Relaxed structures from a DFT study of Fe on Ag's site at the 1/2⟨110⟩ edge dislocation in Ag (Fm-3m)

They can include metastable forms and reference structures, such as a clean host or a free molecule. Learned potentials proposed many of the starting structures, and made any amorphous part.

The defect in the dipole's cell (Ag743Fe, net moment 2.9 μB), relaxed in PBEsol with the first 504 atoms held:
744
Lattice="44.7243 0 0 0.0742 28.0606 2.4825 0 0 9.93" pbc="T T T"
Ag 2.851 1.278 0.74
Ag 17.828 1.309 0.727
Ag 5.831 1.37 0.713
Ag 8.823 1.406 0.7
Ag 11.834 1.407 0.698
Ag 14.84 1.382 0.706
Ag 21.371 8.113 0.733
Ag 35.686 0.871 0.828
Ag 38.652 0.923 0.821
Ag 41.619 1.02 0.801
Ag 44.594 1.149 0.772
Ag 20.813 1.187 0.76
Ag 2.205 8.219 0.763
Ag 18.615 8.267 0.823
Ag 4.942 8.344 0.886
Ag 15.89 8.344 0.969
Ag 7.666 8.354 1.034
Ag 10.408 8.318 1.119
Ag 13.159 8.323 1.093
Ag 7.291 3.689 1.427
Ag 10.323 3.689 1.405
Ag 13.361 3.683 1.412
Ag 16.388 3.652 1.448
Ag 22.384 3.413 1.539
Ag 1.283 3.509 1.516
Ag 19.396 3.549 1.497
Ag 4.277 3.631 1.471
Ag 34.165 10.188 1.512
Ag 36.99 10.206 1.524
Ag 39.812 10.262 1.542
Ag 28.304 3.215 1.581
Ag 31.247 3.175 1.585
Ag 34.188 3.17 1.587
Ag 37.128 3.201 1.586
Ag 25.353 3.294 1.567
Ag 40.073 3.27 1.574
Ag 43.03 3.377 1.551
Ag 42.62 10.367 1.566
Ag 0.684 10.513 1.605
Ag 20.121 10.562 1.635
Ag 39.712 17.345 1.584
Ag 3.462 10.659 1.667
Ag 6.243 10.733 1.748
Ag 17.342 10.686 1.708
Ag 42.49 17.479 1.653
Ag 0.55 17.631 1.697
Ag 3.353 17.748 1.724
Ag 6.171 17.817 1.743
Ag 14.646 17.824 1.748
Ag 9.02 10.729 1.817
Ag 11.79 10.718 1.832
Ag 14.562 10.723 1.789
Ag 8.997 17.844 1.758
Ag 11.822 17.844 1.761
Ag 8.808 5.973 2.09
Ag 11.844 5.965 2.076
Ag 14.892 5.957 2.115
Ag 17.975 5.896 2.209
Ag 5.738 5.956 2.161
Ag 41.464 5.625 2.344
Ag 23.972 5.651 2.331
Ag 44.409 5.737 2.311
Ag 21.005 5.773 2.288
Ag 2.676 5.865 2.253
Ag 29.819 5.511 2.363
Ag 32.726 5.492 2.366
Ag 35.631 5.503 2.367
Ag 38.542 5.545 2.361
Ag 26.904 5.562 2.354
Ag 38.371 12.588 2.378
Ag 41.173 12.672 2.41
Ag 43.964 12.809 2.443
Ag 7.437 27.154 2.445
Ag 10.408 27.176 2.444
Ag 13.383 27.163 2.445
Ag 2.026 12.96 2.481
Ag 4.818 13.067 2.527
Ag 40.976 19.775 2.482
Ag 40.269 26.726 2.541
Ag 43.249 26.849 2.509
Ag 1.503 26.981 2.479
Ag 4.472 27.089 2.455
Ag 16.354 27.112 2.452
Ag 7.614 13.105 2.576
Ag 10.404 13.104 2.605
Ag 13.193 13.098 2.594
Ag 15.985 13.076 2.55
Ag 43.745 19.926 2.555
Ag 1.839 20.052 2.575
Ag 4.688 20.14 2.578
Ag 7.549 20.188 2.581
Ag 10.413 20.203 2.584
Ag 13.275 20.193 2.583
Ag 37.287 26.649 2.564
Ag 1.36 1.215 3.238
Ag 4.34 1.331 3.207
Ag 19.32 1.252 3.226
Ag 7.325 1.394 3.187
Ag 10.328 1.41 3.181
Ag 13.339 1.399 3.183
Ag 16.335 1.353 3.197
Ag 31.307 7.837 3.17
Ag 34.17 7.833 3.171
Ag 25.595 7.933 3.179
Ag 28.447 7.867 3.174
Ag 37.033 7.854 3.174
Ag 39.893 7.911 3.177
Ag 22.768 8.042 3.195
Ag 42.737 8.008 3.181
Ag 0.821 8.142 3.21
Ag 39.749 14.986 3.238
Ag 34.2 0.86 3.31
Ag 37.169 0.891 3.308
Ag 40.134 0.966 3.295
Ag 43.105 1.082 3.269
Ag 19.987 8.192 3.252
Ag 3.578 8.291 3.299
Ag 42.539 15.107 3.282
Ag 0.601 15.26 3.319
Ag 17.251 8.322 3.375
Ag 6.304 8.363 3.445
Ag 3.395 15.386 3.351
Ag 6.198 15.457 3.383
Ag 9.004 15.478 3.409
Ag 11.808 15.476 3.415
Ag 14.612 15.46 3.395
Ag 0.195 22.325 3.434
Ag 3.134 22.431 3.405
Ag 6.052 22.502 3.391
Ag 8.961 22.537 3.387
Ag 11.866 22.54 3.388
Ag 14.774 22.515 3.392
Ag 14.527 8.338 3.522
Ag 41.941 22.197 3.485
Ag 9.034 8.334 3.572
Ag 11.785 8.315 3.603
Ag 38.895 22.092 3.571
Ag 5.781 3.67 3.93
Ag 8.806 3.692 3.894
Ag 11.843 3.686 3.887
Ag 14.876 3.675 3.91
Ag 23.871 3.349 4.037
Ag 41.549 3.32 4.047
Ag 44.516 3.442 4.017
Ag 20.892 3.481 4.002
Ag 2.778 3.575 3.977
Ag 17.894 3.609 3.955
Ag 35.578 10.193 3.999
Ag 38.402 10.228 4.015
Ag 41.218 10.309 4.035
Ag 26.83 3.249 4.058
Ag 29.776 3.19 4.066
Ag 32.718 3.168 4.068
Ag 35.658 3.181 4.069
Ag 38.599 3.23 4.064
Ag 44.016 10.436 4.065
Ag 2.073 10.59 4.115
Ag 41.101 17.405 4.104
Ag 18.733 10.634 4.151
Ag 4.852 10.708 4.189
Ag 15.952 10.715 4.233
Ag 43.88 17.557 4.16
Ag 1.949 17.695 4.195
Ag 4.76 17.789 4.216
Ag 7.584 17.835 4.234
Ag 10.41 17.846 4.244
Ag 13.234 17.837 4.239
Ag 43.327 24.556 4.23
Ag 1.575 24.684 4.197
Ag 4.529 24.784 4.176
Ag 7.472 24.844 4.168
Ag 16.298 24.805 4.175
Ag 10.412 24.866 4.168
Ag 13.353 24.854 4.169
Ag 7.633 10.738 4.27
Ag 10.406 10.721 4.314
Ag 13.175 10.72 4.3
Ag 40.337 24.427 4.273
Ag 16.433 5.937 4.64
Ag 7.278 5.972 4.6
Ag 10.327 5.968 4.559
Ag 13.363 5.963 4.571
Ag 19.499 5.839 4.736
Ag 4.199 5.92 4.693
Ag 28.363 5.532 4.842
Ag 31.273 5.498 4.847
Ag 34.178 5.494 4.849
Ag 37.086 5.52 4.848
Ag 25.441 5.602 4.827
Ag 40.001 5.581 4.837
Ag 22.495 5.708 4.795
Ag 42.932 5.678 4.812
Ag 1.173 5.801 4.769
Ag 36.968 12.568 4.845
Ag 39.773 12.623 4.877
Ag 42.57 12.736 4.909
Ag 0.633 12.886 4.944
Ag 39.609 19.711 4.902
Ag 2.988 27.04 4.948
Ag 5.954 27.127 4.931
Ag 14.869 27.143 4.93
Ag 17.839 27.069 4.942
Ag 8.922 27.17 4.926
Ag 11.896 27.174 4.927
Ag 3.421 13.022 4.986
Ag 17.383 13.045 5.007
Ag 6.216 13.094 5.035
Ag 42.354 19.851 5.01
Ag 38.779 26.68 5.037
Ag 41.759 26.784 5.008
Ag 44.739 26.916 4.976
Ag 9.01 13.107 5.078
Ag 11.798 13.101 5.087
Ag 14.588 13.092 5.058
Ag 0.425 19.994 5.052
Ag 3.261 20.101 5.06
Ag 6.118 20.168 5.062
Ag 8.981 20.199 5.065
Ag 11.844 20.201 5.067
Ag 14.705 20.178 5.064
Ag 44.594 1.149 5.736
Ag 20.813 1.187 5.725
Ag 2.851 1.278 5.705
Ag 17.828 1.309 5.692
Ag 5.831 1.37 5.678
Ag 8.823 1.406 5.665
Ag 11.834 1.407 5.663
Ag 14.84 1.382 5.671
Ag 29.877 7.848 5.654
Ag 32.739 7.832 5.652
Ag 35.602 7.84 5.655
Ag 27.019 7.895 5.659
Ag 38.464 7.878 5.658
Ag 24.177 7.982 5.667
Ag 41.318 7.954 5.66
Ag 21.371 8.113 5.698
Ag 44.147 8.07 5.673
Ag 2.206 8.219 5.728
Ag 38.352 14.95 5.695
Ag 41.145 15.039 5.744
Ag 35.686 0.87 5.793
Ag 38.651 0.923 5.786
Ag 41.619 1.02 5.766
Ag 18.615 8.267 5.788
Ag 43.932 15.184 5.784
Ag 1.997 15.329 5.818
Ag 4.796 15.429 5.849
Ag 4.942 8.344 5.851
Ag 15.89 8.344 5.934
Ag 16.013 15.44 5.86
Ag 7.601 15.472 5.88
Ag 10.407 15.479 5.898
Ag 13.21 15.471 5.89
Ag 43.437 22.262 5.939
Ag 1.668 22.382 5.9
Ag 4.594 22.471 5.879
Ag 7.507 22.523 5.871
Ag 10.414 22.542 5.87
Ag 13.32 22.531 5.872
Ag 7.666 8.354 5.999
Ag 40.428 22.137 6.005
Ag 10.408 8.318 6.084
Ag 13.159 8.323 6.058
Ag 4.277 3.631 6.436
Ag 7.291 3.689 6.392
Ag 10.324 3.689 6.37
Ag 13.361 3.683 6.378
Ag 16.388 3.652 6.413
Ag 28.304 3.215 6.546
Ag 25.353 3.294 6.532
Ag 40.073 3.27 6.54
Ag 22.384 3.413 6.504
Ag 43.03 3.377 6.516
Ag 1.283 3.509 6.481
Ag 19.396 3.549 6.462
Ag 34.165 10.188 6.477
Ag 36.99 10.206 6.489
Ag 39.812 10.262 6.507
Ag 42.62 10.367 6.531
Ag 39.712 17.345 6.549
Ag 31.247 3.175 6.55
Ag 34.188 3.17 6.552
Ag 37.128 3.201 6.55
Ag 0.684 10.512 6.57
Ag 20.121 10.562 6.6
Ag 3.462 10.659 6.632
Ag 42.49 17.479 6.618
Ag 8.942 24.859 6.65
Ag 6.243 10.733 6.713
Ag 17.343 10.687 6.673
Ag 0.55 17.631 6.662
Ag 3.353 17.748 6.689
Ag 6.171 17.817 6.708
Ag 8.997 17.844 6.723
Ag 11.822 17.844 6.725
Ag 14.646 17.824 6.713
Ag 41.834 24.489 6.733
Ag 0.092 24.622 6.695
Ag 3.054 24.738 6.667
Ag 6.001 24.819 6.653
Ag 14.825 24.834 6.654
Ag 11.883 24.864 6.651
Ag 9.02 10.73 6.781
Ag 11.79 10.718 6.797
Ag 14.563 10.723 6.754
Ag 38.835 24.379 6.779
Ag 11.843 5.965 7.041
Ag 5.738 5.956 7.126
Ag 8.807 5.973 7.055
Ag 14.893 5.957 7.08
Ag 2.676 5.865 7.218
Ag 17.974 5.896 7.174
Ag 29.819 5.511 7.328
Ag 32.726 5.492 7.331
Ag 35.631 5.503 7.332
Ag 38.542 5.546 7.326
Ag 26.904 5.562 7.319
Ag 41.464 5.625 7.309
Ag 23.972 5.651 7.296
Ag 44.409 5.737 7.276
Ag 21.005 5.773 7.252
Ag 38.371 12.589 7.343
Ag 41.173 12.673 7.375
Ag 43.964 12.809 7.408
Ag 2.026 12.96 7.446
Ag 40.976 19.775 7.447
Ag 1.503 26.981 7.444
Ag 4.472 27.089 7.42
Ag 16.354 27.112 7.416
Ag 7.437 27.154 7.41
Ag 10.408 27.176 7.409
Ag 13.383 27.163 7.411
Ag 4.818 13.067 7.492
Ag 7.614 13.105 7.541
Ag 15.985 13.076 7.515
Ag 43.745 19.926 7.52
Ag 1.839 20.052 7.54
Ag 4.688 20.14 7.543
Ag 7.549 20.188 7.546
Ag 10.413 20.203 7.549
Ag 13.275 20.193 7.548
Ag 37.287 26.649 7.529
Ag 40.269 26.726 7.506
Ag 43.249 26.849 7.474
Ag 10.404 13.104 7.57
Ag 13.192 13.098 7.559
Ag 10.327 1.41 8.146
Ag 13.339 1.398 8.148
Ag 31.307 7.837 8.135
Ag 34.17 7.833 8.136
Ag 25.595 7.933 8.144
Ag 28.447 7.867 8.139
Ag 37.033 7.854 8.139
Ag 39.893 7.911 8.141
Ag 42.737 8.008 8.146
Ag 43.105 1.082 8.234
Ag 1.36 1.215 8.203
Ag 4.34 1.331 8.172
Ag 19.32 1.252 8.191
Ag 7.325 1.394 8.152
Ag 16.335 1.353 8.162
Ag 22.768 8.043 8.16
Ag 0.821 8.142 8.175
Ag 19.987 8.192 8.217
Ag 39.749 14.986 8.203
Ag 42.539 15.107 8.247
Ag 34.2 0.86 8.275
Ag 37.169 0.891 8.273
Ag 40.134 0.966 8.26
Ag 3.578 8.291 8.264
Ag 17.251 8.322 8.34
Ag 0.601 15.26 8.284
Ag 3.395 15.386 8.316
Ag 6.198 15.457 8.348
Ag 6.304 8.363 8.41
Ag 9.004 15.478 8.374
Ag 11.808 15.476 8.38
Ag 14.612 15.46 8.36
Ag 41.941 22.198 8.45
Ag 0.196 22.325 8.399
Ag 3.134 22.43 8.37
Ag 6.052 22.502 8.356
Ag 8.961 22.537 8.352
Ag 11.866 22.54 8.353
Ag 14.774 22.515 8.357
Ag 9.034 8.333 8.537
Ag 14.527 8.338 8.487
Ag 38.895 22.092 8.536
Ag 11.785 8.315 8.568
Ag 2.778 3.575 8.942
Ag 17.894 3.609 8.92
Ag 5.782 3.67 8.895
Ag 8.805 3.692 8.86
Ag 11.843 3.686 8.852
Ag 14.877 3.675 8.874
Ag 26.83 3.249 9.023
Ag 29.776 3.19 9.031
Ag 32.718 3.168 9.033
Ag 35.658 3.181 9.034
Ag 38.599 3.23 9.029
Ag 23.871 3.349 9.002
Ag 41.55 3.319 9.012
Ag 44.516 3.442 8.982
Ag 20.893 3.481 8.967
Ag 35.578 10.193 8.964
Ag 38.402 10.228 8.98
Ag 41.218 10.309 9
Ag 44.016 10.436 9.03
Ag 2.073 10.59 9.08
Ag 18.732 10.634 9.116
Ag 41.101 17.405 9.068
Ag 43.88 17.557 9.124
Ag 4.529 24.783 9.141
Ag 7.472 24.844 9.133
Ag 16.298 24.805 9.14
Ag 10.413 24.866 9.133
Ag 13.353 24.854 9.134
Ag 4.852 10.708 9.154
Ag 7.633 10.737 9.235
Ag 15.952 10.715 9.198
Ag 1.949 17.695 9.159
Ag 4.761 17.789 9.18
Ag 7.584 17.835 9.198
Ag 10.41 17.847 9.208
Ag 13.234 17.837 9.203
Ag 40.337 24.427 9.238
Ag 43.327 24.556 9.195
Ag 1.575 24.684 9.162
Ag 10.405 10.721 9.279
Ag 13.175 10.721 9.265
Ag 10.328 5.968 9.524
Ag 13.363 5.963 9.535
Ag 16.434 5.937 9.606
Ag 7.278 5.973 9.566
Ag 1.173 5.801 9.734
Ag 19.5 5.839 9.701
Ag 4.199 5.92 9.658
Ag 28.363 5.532 9.807
Ag 31.273 5.498 9.812
Ag 34.178 5.494 9.814
Ag 37.086 5.52 9.813
Ag 25.441 5.602 9.792
Ag 40.001 5.581 9.802
Ag 22.495 5.708 9.76
Ag 42.932 5.678 9.777
Ag 36.968 12.568 9.81
Ag 39.773 12.623 9.842
Ag 42.57 12.736 9.874
Ag 0.633 12.886 9.909
Ag 39.609 19.711 9.866
Ag 44.739 26.916 9.94
Ag 2.988 27.04 9.912
Ag 5.954 27.127 9.895
Ag 14.869 27.143 9.894
Ag 17.839 27.069 9.906
Ag 8.921 27.17 9.89
Ag 11.896 27.174 9.892
Ag 3.421 13.022 9.951
Ag 17.383 13.045 9.972
Ag 6.216 13.094 10
Ag 9.01 13.106 10.043
Ag 14.588 13.092 10.023
Ag 42.354 19.851 9.974
Ag 0.425 19.994 10.016
Ag 3.261 20.101 10.024
Ag 6.118 20.168 10.026
Ag 8.981 20.199 10.029
Ag 11.844 20.201 10.031
Ag 14.705 20.178 10.028
Ag 38.779 26.68 10.001
Ag 41.759 26.784 9.972
Ag 11.798 13.101 10.052
Ag 29.877 7.848 10.619
Ag 32.739 7.832 10.617
Ag 35.602 7.84 10.62
Ag 27.019 7.895 10.624
Ag 38.464 7.878 10.623
Ag 24.177 7.982 10.632
Ag 41.318 7.954 10.625
Ag 44.147 8.07 10.638
Ag 38.352 14.95 10.66
Ag 41.145 15.039 10.708
Ag 43.932 15.184 10.748
Ag 1.997 15.329 10.782
Ag 4.796 15.429 10.813
Ag 16.014 15.439 10.824
Ag 7.601 15.472 10.844
Ag 4.595 22.471 10.843
Ag 7.507 22.523 10.835
Ag 10.414 22.542 10.834
Ag 13.32 22.531 10.836
Ag 10.406 15.479 10.862
Ag 13.21 15.471 10.854
Ag 43.437 22.262 10.903
Ag 1.668 22.382 10.864
Ag 40.428 22.137 10.969
Ag 3.054 24.739 11.631
Ag 6.002 24.819 11.617
Ag 14.825 24.834 11.618
Ag 8.943 24.859 11.614
Ag 11.883 24.864 11.615
Ag 38.835 24.379 11.743
Ag 41.834 24.489 11.697
Ag 0.092 24.622 11.659
Ag 26.768 0.94 0.817
Ag 29.736 0.877 0.826
Ag 32.71 0.856 0.826
Ag 23.797 1.049 0.792
Ag 28.517 10.224 1.528
Ag 31.339 10.195 1.513
Ag 25.703 10.291 1.552
Ag 22.904 10.409 1.585
Ag 25.847 17.403 1.592
Ag 23.068 17.526 1.659
Ag 20.278 17.669 1.702
Ag 17.469 17.769 1.728
Ag 32.758 19.721 2.145
Ag 29.978 19.714 2.203
Ag 35.514 19.691 2.204
Ag 32.761 12.557 2.337
Ag 35.565 12.558 2.349
Ag 38.245 19.675 2.344
Ag 27.155 12.617 2.385
Ag 29.957 12.574 2.352
Ag 24.357 12.712 2.421
Fe 27.32 19.667 2.355
Ag 21.567 12.854 2.458
Ag 18.78 12.996 2.5
Ag 24.646 19.818 2.492
Ag 25.294 26.745 2.534
Ag 22.305 26.885 2.501
Ag 19.326 27.015 2.47
Ag 21.831 19.963 2.558
Ag 18.995 20.08 2.575
Ag 16.138 20.155 2.579
Ag 31.267 26.623 2.57
Ag 34.285 26.623 2.571
Ag 28.273 26.656 2.561
Ag 31.373 14.937 3.151
Ag 34.161 14.929 3.152
Ag 36.953 14.932 3.187
Ag 25.789 15.023 3.242
Ag 28.581 14.959 3.189
Ag 28.251 0.904 3.305
Ag 31.222 0.862 3.308
Ag 25.283 0.991 3.288
Ag 22.306 1.117 3.259
Ag 22.998 15.147 3.288
Ag 20.212 15.299 3.327
Ag 17.416 15.407 3.36
Ag 20.632 22.355 3.425
Ag 17.694 22.453 3.402
Ag 26.663 22.041 3.535
Ag 23.606 22.224 3.474
Ag 29.734 22.079 3.649
Ag 32.774 22.07 3.677
Ag 35.817 22.06 3.653
Ag 30.002 17.314 3.948
Ag 32.77 17.318 3.918
Ag 35.542 17.3 3.949
Ag 29.927 10.206 4.001
Ag 32.752 10.188 3.993
Ag 24.301 10.343 4.049
Ag 27.108 10.251 4.021
Ag 38.321 17.309 4.024
Ag 27.224 17.357 4.006
Ag 21.511 10.483 4.09
Ag 24.442 17.436 4.108
Ag 21.668 17.597 4.165
Ag 18.872 17.724 4.198
Ag 16.058 17.802 4.221
Ag 22.228 24.587 4.219
Ag 19.253 24.714 4.19
Ag 31.253 24.348 4.343
Ag 34.297 24.344 4.345
Ag 25.229 24.435 4.258
Ag 28.212 24.352 4.311
Ag 37.327 24.351 4.318
Ag 31.387 19.72 4.634
Ag 34.142 19.711 4.643
Ag 28.643 19.703 4.704
Ag 28.556 12.588 4.849
Ag 31.36 12.561 4.823
Ag 34.163 12.555 4.823
Ag 36.882 19.673 4.751
Ag 25.755 12.655 4.885
Ag 22.96 12.776 4.922
Ag 25.955 19.723 4.902
Ag 20.175 12.931 4.961
Ag 23.211 19.886 5.014
Ag 26.78 26.695 5.032
Ag 23.803 26.811 4.996
Ag 20.816 26.951 4.966
Ag 20.41 20.026 5.052
Ag 17.567 20.122 5.06
Ag 29.765 26.635 5.05
Ag 32.779 26.624 5.054
Ag 35.79 26.631 5.051
Ag 29.979 14.94 5.648
Ag 32.767 14.933 5.629
Ag 35.557 14.927 5.648
Ag 27.185 14.979 5.694
Ag 24.392 15.072 5.749
Ag 26.768 0.942 5.783
Ag 29.736 0.879 5.791
Ag 32.711 0.857 5.791
Ag 23.795 1.053 5.758
Ag 21.607 15.227 5.791
Ag 18.815 15.361 5.826
Ag 22.111 22.295 5.928
Ag 19.158 22.41 5.894
Ag 16.232 22.488 5.877
Ag 25.127 22.156 5.989
Ag 28.196 22.078 6.096
Ag 37.352 22.066 6.101
Ag 31.257 22.071 6.156
Ag 34.292 22.064 6.154
Ag 31.387 17.315 6.407
Ag 34.156 17.31 6.408
Ag 28.517 10.222 6.492
Ag 31.34 10.193 6.478
Ag 25.702 10.289 6.517
Ag 28.611 17.319 6.454
Ag 36.93 17.297 6.466
Ag 25.834 17.372 6.549
Ag 22.903 10.407 6.55
Ag 23.06 17.52 6.625
Ag 20.273 17.667 6.666
Ag 17.467 17.769 6.693
Ag 23.724 24.517 6.717
Ag 20.737 24.656 6.685
Ag 17.774 24.764 6.663
Ag 29.735 24.347 6.816
Ag 32.778 24.347 6.831
Ag 35.814 24.342 6.818
Ag 26.718 24.396 6.775
Ag 32.768 19.72 7.108
Ag 30.022 19.702 7.152
Ag 35.517 19.691 7.169
Ag 27.154 12.611 7.349
Ag 29.957 12.569 7.316
Ag 32.761 12.557 7.302
Ag 35.565 12.558 7.314
Ag 27.308 19.694 7.315
Ag 38.245 19.675 7.31
Ag 24.356 12.707 7.386
Ag 21.569 12.857 7.423
Ag 19.327 27.015 7.435
Ag 18.78 12.997 7.466
Ag 24.59 19.809 7.469
Ag 21.817 19.963 7.525
Ag 18.991 20.08 7.541
Ag 16.138 20.155 7.545
Ag 31.271 26.627 7.535
Ag 34.287 26.625 7.537
Ag 28.273 26.662 7.527
Ag 25.29 26.754 7.499
Ag 22.309 26.882 7.463
Ag 31.373 14.933 8.117
Ag 34.161 14.929 8.116
Ag 22.305 1.119 8.225
Ag 28.581 14.95 8.151
Ag 36.953 14.933 8.153
Ag 25.788 15.014 8.206
Ag 28.252 0.903 8.271
Ag 31.222 0.862 8.274
Ag 25.284 0.99 8.254
Ag 23.002 15.151 8.256
Ag 20.214 15.301 8.292
Ag 17.416 15.408 8.326
Ag 23.603 22.233 8.434
Ag 20.629 22.358 8.392
Ag 17.692 22.454 8.366
Ag 26.639 22.109 8.524
Ag 29.721 22.06 8.622
Ag 32.774 22.067 8.642
Ag 35.816 22.06 8.618
Ag 29.999 17.307 8.907
Ag 32.77 17.315 8.883
Ag 35.541 17.301 8.914
Ag 29.927 10.205 8.967
Ag 32.752 10.189 8.958
Ag 24.301 10.343 9.015
Ag 27.108 10.25 8.987
Ag 27.223 17.327 8.984
Ag 38.321 17.31 8.99
Ag 21.511 10.484 9.055
Ag 24.453 17.446 9.077
Ag 21.673 17.6 9.131
Ag 18.874 17.725 9.164
Ag 16.059 17.802 9.186
Ag 25.214 24.458 9.229
Ag 22.226 24.592 9.183
Ag 19.252 24.716 9.155
Ag 31.253 24.342 9.307
Ag 34.296 24.343 9.311
Ag 28.223 24.353 9.283
Ag 37.327 24.351 9.283
Ag 31.392 19.714 9.606
Ag 34.144 19.71 9.608
Ag 28.663 19.668 9.728
Ag 36.882 19.674 9.717
Ag 28.555 12.589 9.814
Ag 31.359 12.561 9.789
Ag 34.162 12.557 9.788
Ag 25.755 12.656 9.851
Ag 22.962 12.779 9.888
Ag 20.175 12.933 9.926
Ag 25.98 19.746 9.923
Ag 20.816 26.952 9.93
Ag 23.221 19.894 9.989
Ag 20.414 20.028 10.018
Ag 17.568 20.122 10.026
Ag 29.769 26.635 10.014
Ag 32.778 26.623 10.019
Ag 35.789 26.631 10.017
Ag 26.783 26.695 9.999
Ag 23.798 26.818 9.965
Ag 29.975 14.947 10.615
Ag 32.764 14.935 10.595
Ag 35.555 14.929 10.613
Ag 27.185 14.982 10.664
Ag 24.396 15.083 10.716
Ag 21.609 15.23 10.757
Ag 18.817 15.362 10.791
Ag 16.231 22.488 10.843
Ag 22.109 22.3 10.893
Ag 19.156 22.41 10.859
Ag 25.107 22.176 10.956
Ag 28.158 22.018 11.075
Ag 31.254 22.065 11.116
Ag 34.29 22.063 11.121
Ag 37.351 22.067 11.066
Ag 28.599 17.345 11.436
Ag 31.375 17.324 11.372
Ag 34.15 17.312 11.375
Ag 36.928 17.297 11.43
Ag 17.773 24.765 11.628
Ag 26.725 24.382 11.738
Ag 23.716 24.524 11.69
Ag 20.734 24.658 11.65
Ag 29.725 24.335 11.771
Ag 32.772 24.344 11.795
Ag 35.813 24.342 11.783
